When the BiCdS2Cl(100) surface in C2/m, #12 (film thickness 12.7 Å) is calculated with r²SCAN+D3(BJ), the VBM depth below vacuum is 5.2 eV. When the CdPb5S6(010) surface in C2/m, #12 (film thickness 18.5 Å) is calculated with r²SCAN+rVV10, the VBM depth below vacuum is 4.6 eV. When a sheet of HfNAt in Pmmn (2 layers) is calculated with rVV10, the VBM depth below vacuum is 5.2 eV. When the ordered HgSe0.6Te0.4(010) surface in Imm2, #44 (film thickness 11.1 Å) is calculated with HSEsol, the VBM depth below vacuum is 5.5 eV. When a two-dimensional crystal of CoSeBr in C2/m, #12 (3L) is calculated with hybrid DFT (HSE06), the VBM depth below vacuum is 6.3 eV. When the BiIn3Se(010) surface in P21/m, #11 (film thickness 8.9 Å) is calculated with DFT (LDA), the VBM depth below vacuum is 4.5 eV. When a sheet of IrSF in P3m1 (1 layer) is calculated with HSE06+D3(BJ) (remark: doubtful), the VBM depth below vacuum is 6.6 eV. When the BeNaP(11-20) surface in P-6m2, #187 (film thickness 20.1 Å) is calculated with DFT (LDA), the VBM depth below vacuum is 4.2 eV.